Task: estimate the PBEsol result for CsHg (Pm-3m, #221) (remark: doubtful).
Answer: energy per atom referenced to the P-1 structure 62.59 meV atom⁻¹